formula, system, method, remark, result
amorphous InGaZnO4 generated with a cooling rate of 3 K/ps, "O atom (bonded to 1 In and 3 Zn; 2.89 Å from the defect) at an O vacancy holding one H (charge -1; as H on metal; the missing O was bonded to 1 Ga and 3 Zn; nearest metals Zn at 2.0 Å, Ga at 2.0 Å, In at 2.1 Å, Zn at 2.8 Å and Ga at 2.9 Å)", HSE06 on r2SCAN geometries, "such values missed their lab check; a learned potential made the glass; metals trap two of the electrons, and in HSE06 such forms are almost never as stable as charge +1", ¹⁷O quadrupole coupling constant (C_Q) 1.51 MHz
amorphous 1:1:2 indium-gallium-zinc oxide, "O atom (bonded to 1 In, 1 Ga and 2 Zn at 1.89 to 2.12 Å), quenched structure 6, no defects", r2SCAN meta-GGA, "such values missed their lab check; a learned potential made the glass; the sign means little, as η is near 1", ¹⁷O quadrupole coupling constant (C_Q) 2.69 MHz; quadrupolar asymmetry parameter ηQ 0.98
amorphous 1:4:1 indium-gallium-zinc oxide, "O atom (bonded to 2 Ga and 1 Zn at 1.83 to 1.97 Å), quenched structure 2, no defects", r2SCAN with semicore states, such values missed their lab check; a learned potential made the glass, ¹⁷O quadrupole coupling constant (C_Q) 5.47 MHz
amorphous 4:1:1 indium-gallium-zinc oxide, "O atom (bonded to 2 In and 2 Ga; 2.97 Å from the defect) at an O vacancy (charge +2; the missing O was bonded to 3 In and 1 Ga; nearest metals Ga at 2.1 Å, In at 2.5 Å, In at 2.5 Å, In at 2.6 Å and Zn at 2.8 Å)", r2SCAN meta-GGA, such values missed their lab check; a learned potential made the glass, ¹⁷O quadrupole coupling constant (C_Q) -3.38 MHz; quadrupolar asymmetry parameter ηQ 0.88